At the r2SCAN+rVV10//rev-vdW-DF2 level, the reaction CH3N(C)CHCHN(CH2)CH2* → CH2N(CH2)CHCH* + CH3NC* on Ni-terminated δ-Ni2Si(100) (axes b < a < c) (remark: not checked against measurements) shows a reaction energy (each species adsorbed separately) of -0.42 eV.
At the r2SCAN+rVV10//rev-vdW-DF2 level, dissociation of surface-bound cyclo[CCHCHCHCH] into cyclo[CCCHCHCH]* and H* on CoSi2(111) terminated by Si (remark: not checked against measurements) shows a reaction energy (each species adsorbed separately) of 0.01 eV.
At the ωB97M-V//r2SCAN+rVV10 level, the reaction [C2H3O2]* + Mo(cht)(CO)3 → [C2H3O2]Mo(cht)(CO)2* + CO (Mo(cht)(CO)3 = tricarbonyl(cycloheptatriene)molybdenum) at a full inhibitor layer of acetic acid (bound by AcOH + NH2* → C2H3O2* + NH3; 4.3 per nm²), less one molecule per cell, on amorphous Si3N4, surface groups: 4.3 NH2/nm² + 4.3 NH/nm² (surface cell area 1.16 nm²) (remark: not checked against measurements; its edge-sharing tetrahedra may be unusually reactive; one patch of a glass that a learned potential made; the separated products may be too high; the slab has a lower form) shows a reaction energy (from the separated reactants to the separated products) of 0.63 eV.
At the rev-vdW-DF2 level, the reaction CH3N(CH3)CH2C(CH3)(O)O* + O* → CH3N(CH2)CH2C(CH3)(O)O* + OH* on Cu(111) (remark: not checked against measurements) shows a reaction energy (each species adsorbed separately) of 0.07 eV.